First-principles data

| Compound | Space group | Case | Functional | Result |
|---|---|---|---|---|
| InBiTa2O8 | No. 2 | biaxially strained by -0.8% in the (001) plane | r2SCAN meta-GGA | lowest ω_opt(Γ) (< 0 if imaginary) 53.43 cm^-1 |
| TaNb5N10 | No. 8 | - | r2SCAN meta-GGA | cell volume per atom 12.8 Å³ per atom |
| Li3Lu2ScTe6 | No. 162 | - | HSE06 hybrid DFT | computed E_g 1.51 eV |
| Mg6S5Se | C2/m | - | HSE06 hybrid DFT | computed minimum vertical band gap 3.623 eV |
| Hg2Br3I | No. 8 | external pressure of 0.5 GPa | DD-r2SCANH | computed E_g 3.72 eV |
| InGa2PAs2 | No. 8 | - | PET-OMAD-S (machine-learned potential) | cell volume per atom 23.5 Å³ per atom |
| InGa3Bi4S4 | No. 1 | - | BEEF-vdW | CBM effective mass 0.36 m0 |
| Sc3AuGa2AlGe2 | No. 38 | - | r2SCAN meta-GGA | D(E) averaged from about 0.2 eV below to about 0.2 eV above E_F 0.419 states/eV per atom |